Crystal  System  Functional  Remark  Mean anion–cation relative displacement [angstrom]  Path-averaged effective charge of an anion [e]
polar Pca2₁ phase of HfO2 with 3.12 cat.% Al and H on 1.56% of anion sites  stress-free, one Hf31AlO63H SQS, homogeneous ferroelectric reversal along the tetragonal-mediated path  r2SCAN+rVV10  the tetragonal structure is distorted  0.549  -1.94
lutetium-doped ZrO2 in the polar Pca2_1 phase, Lu on 6.25% of cation sites with compensating V_O on 1.56% of O sites  +2% biaxially strained (111) film, disorder represented by a single Zr30Lu2O63 SQS, concerted polarization flip, polar and spacer layers exchanging roles  r2SCAN+rVV10  -  0.470  -1.96
polar orthorhombic (Pca21) ZrO2 with In on 6.25% of the cation sites and compensating vacancies on 1.56% of the O sites  (111) film at 0% biaxial strain, one quasi-random Zr30In2O63 cell, uniform polarization reversal through the tetragonal structure  r2SCAN+rVV10  -  0.543  -1.97
wurtzite-type GaN with magnesium substituted on 4.17% and tantalum on 2.08% of the cation sites  zero pressure, single Ga45Mg2TaN48 SQS realization, uniform (no nucleation or domain walls) switching through the layered hexagonal structure  r2SCAN+rVV10  -  1.270  -2.97
Ti-doped polar orthorhombic Hf0.25Zr0.75O2 (Pca2₁) with Ti on 3.12% of cation sites  at zero stress, one Zr24Hf7TiO64 SQS realization, spatially uniform switching, roles of polar and spacer layers exchanged  r2SCAN+rVV10  -  0.569  -1.97
Ce-doped polar orthorhombic ZrO2 (Pca2₁) with Ce on 12.5% of cation sites  (001) film, -2% biaxial strain, Zr28Ce4O64 SQS cell, homogeneous polarization switching via the tetragonal phase  r2SCAN+rVV10  -  0.555  -2.03
polar Pca2₁ phase of Hf0.5Zr0.5O2 with 3.12 cat.% Ca and 6.25 cat.% Ta  zero stress, single Zr15Hf14Ta2CaO64 SQS, homogeneous polarization switching via Pbcm, O ions crossing the cation planes  r2SCAN+rVV10  -  0.691  -2.03
wurtzite Al0.67Sc0.33N co-doped with Si on 4.17% of cation sites and C on 4.17% of anion sites  zero pressure, single Al30Sc16Si2C2N46 SQS realization, uniform (no nucleation or domain walls) switching through the layered hexagonal structure  r2SCAN+rVV10  -  1.022  -3.06